Calculated properties

## ordered Hf$_{0.5}$Zr$_{1.5}$N [P$\bar{3}$m1], neutral Hf vacancy, 36-atom supercell
DFT-HSE06 results
density of states within about 0.4 eV of the Fermi level: 0.515 states/eV per atom

## In2S [R-3m], neutral In interstitial, 24-atom cell
DFT-r2SCAN results
density of states within about 0.4 eV of the Fermi level: 0.293 states/eV per atom

## Ti$_{2}$Ag [I4/mmm], substitutional Fe on the Ti site, sublattice concentration 1/18
DFT-HSE06 results
density of states within about 0.4 eV of the Fermi level: 0.433 states/eV per atom
spin polarisation near the Fermi level: 0.66 %
net spin moment of the cell: 4.974 μB
largest spin moment on one atom: 3.507 μB

## Pd5Si [Cmcm]
HSEsol results
density of states within about 0.4 eV of the Fermi level: 0.432 states/eV per atom

## NiAu$_{2}$Zn [P4/mmm]
N12 results
remark: doubtful
density of states within about 0.4 eV of the Fermi level: 0.414 states/eV per atom

## MgZrRhNi [F$\bar{4}$3m]
DFT-PBEsol results
density of states within about 0.4 eV of the Fermi level: 0.667 states/eV per atom

## LiTiAlGa [Pmm2]
DFT-PBEsol results
density of states within about 0.4 eV of the Fermi level: 0.414 states/eV per atom

## TaCo$_{6}$Al [P$\bar{6}$m2], neutral Co vacancy (site 2 of 2), 24-atom supercell
DFT-PBEsol results
density of states within about 0.4 eV of the Fermi level: 1.265 states/eV per atom
spin polarisation near the Fermi level: -44.29 %
net spin moment of the cell: 14.67 μB
largest spin moment on one atom: 1.226 μB

## La$_{2}$Sc [R32], substitutional K on the La site (next to 6 La and 6 Sc), sublattice concentration 1/16
DFT-PBEsol results
density of states within about 0.4 eV of the Fermi level: 1.603 states/eV per atom

## La3PbC [Pm-3m]
DFT-PBEsol results
density of states within about 0.4 eV of the Fermi level: 0.595 states/eV per atom

## Ni$_{2}$AgAl$_{3}$ [P3m1], substitutional Cu on the Ni site (6-fold site), sublattice concentration 1/8
SCAN results
density of states within about 0.4 eV of the Fermi level: 0.466 states/eV per atom

## Cu$_{2}$PS$_{4}$ [I$\bar{4}$2m], substitutional Sb on the P site, sublattice concentration 1/8
DFT-r2SCAN results
density of states within about 0.4 eV of the Fermi level: 0.694 states/eV per atom

## In3Sn [Pm-3m], neutral C interstitial, 32-atom cell
DFT-r2SCAN results
remark: doubtful
density of states within about 0.4 eV of the Fermi level: 0.456 states/eV per atom

## Ba$_{2}$CuGa$_{3}$Ge$_{4}$ [P$\bar{4}$m2], neutral Ge interstitial, 30-atom supercell
HSE12s results
density of states within about 0.4 eV of the Fermi level: 0.247 states/eV per atom

## Ta4N5 [I4/m]
optPBE-vdW results
density of states within about 0.4 eV of the Fermi level: 0.207 states/eV per atom

## Bi$_{4}$S$_{2}$SeTe$_{3}$ [Imm2]
DFT-PBEsol results
density of states within about 0.4 eV of the Fermi level: 0.466 states/eV per atom